Simulation summary

Q: What does rev-vdW-DF2 give for an ordered monolayer of the sulfonic acid C10H5F17O3S (R-SO3H → RSO3* + H*, R = 1H,1H,2H,2H-perfluorodecyl, H* on a surface anion) on clean monoclinic HfO<sub>2</sub>(-111) (2.29 molecules per nm², 1 per cell) (remark: this kind of calculation missed its lab check; such tilts were far too large)?
A: The tail-group tilt (from surface normal) is 53 degrees.

Task: estimate the rev-vdW-DF2 result for an ordered monolayer of the phosphonic acid C18H39O3P (R-PO(OH)2 → RPO3* + H2, R = octadecyl) on bare W(110) surface (3.54 molecules per nm², 1 per cell) (remark: this kind of calculation missed its lab check; such tilts were far too large).
Answer: tail-group tilt (from surface normal) 52 degrees

Q: What does rev-vdW-DF2 give for an ordered monolayer of the amine C8H19N (R-NH2 → RNH2*, R = octyl) on bare Mo(110) surface (3.58 molecules per nm², 1 per cell) (remark: this kind of calculation missed its lab check; such tilts were far too large)?
A: The tail-group tilt (from surface normal) is 54 degrees.

Task: estimate the rev-vdW-DF2 result for an ordered monolayer of the carboxylic acid C5H10O2 (R-COOH → RCOO* + ½ H2, R = butyl) on bare Au(111) (4.58 molecules per nm², 1 per cell) (remark: this kind of calculation missed its lab check; such tilts were far too large; without the herringbone reconstruction).
Answer: tail-group tilt (from surface normal) 40 degrees

Task: estimate the rev-vdW-DF2 result for an ordered monolayer of the thiol C12H23F3S (R-SH → RS* + ½ H2, R = 12,12,12-trifluorododecyl) on bare Ru(0001) surface (3.97 molecules per nm², 1 per cell) (remark: this kind of calculation missed its lab check; such tilts were far too large).
Answer: tail-group tilt (from surface normal) 46 degrees

Q: What does rev-vdW-DF2 give for an ordered monolayer of the thiol C12H26S (R-SH → RS* + ½ H2, R = dodecyl) on bare Pt(111) surface (3.75 molecules per nm², 1 per cell) (remark: this kind of calculation missed its lab check; such tilts were far too large)?
A: The tail-group tilt (from surface normal) is 48 degrees.

Task: estimate the rev-vdW-DF2 result for an ordered monolayer of the phosphonic acid C8H19O3P (R-PO(OH)2 → RPO3H* + ½ H2, R = octyl) on bare Ir(111) surface (5.24 molecules per nm², 1 per cell) (remark: this kind of calculation missed its lab check; such tilts were far too large).
Answer: tail-group tilt (from surface normal) 20 degrees

Task: estimate the rev-vdW-DF2 result for an ordered monolayer of the thiol C10H5F17S (R-SH → RS* + ½ H2, R = 1H,1H,2H,2H-perfluorodecyl) on clean TiN(100) (2.8 molecules per nm², 1 per cell) (remark: this kind of calculation missed its lab check; such tilts were far too large).
Answer: tail-group tilt (from surface normal) 47 degrees

Task: estimate the rev-vdW-DF2 result for an ordered monolayer of the phosphonic acid C6H7O3P (R-PO(OH)2 → RPO3H* + H*, R = phenyl, H* on a surface anion) on adsorbate-free α-Al<sub>2</sub>O<sub>3</sub>(0001) (2.56 molecules per nm², 1 per cell) (remark: this kind of calculation missed its lab check; such tilts were far too large; protons moved, so the layer isn't quite the equation's product; includes a rearrangement of the surface).
Answer: tail-group tilt (from surface normal) 6 degrees